Computed values

formula; space group; case; theory; remark; result; experimental value
orthorhombic AgCu3LiZn4; Imm2, #44; -; DFT-HSE06; -; "DOS within ~0.4 eV of EF 0.229 states/eV per atom; formation energy referenced to the I4/mmm phases of LiAg4Zn4 and LiCu4Zn4 13.59 meV atom⁻¹"; -
hexagonal BTO; P6_3/mmc, #194; substitutional silver impurity at the titanium site (site 1 of 2), substituted fraction x = 1/6; r²SCAN+D3(BJ)-ATM; doubtful: the cell's symmetry or starting geometry may have kept it from a lower structure; "calculated widest DOS gap near the Fermi level EF 1.401 eV; calculated HOMO-LUMO energy gap ΔEHL 0.000 eV"; undoped BaTiO3 (phase not stated): band gap = 3.41 eV (polycrystal, thermal gap extrapolated to 0 K from high-temperature redox enthalpies, high-temperature equilibrium conductivity)
Ba2Sr2Ge2AsSe7; P1; middle pair; DFT-HSE06; -; "calculated widest DOS gap near the Fermi level EF 1.397 eV; calculated HOMO-LUMO energy gap ΔEHL 1.397 eV"; -
orthorhombic CdHg2Te3; F222, #22; -; OFR2; -; DOS within ~0.2 eV of EF 0.382 states/eV per atom; -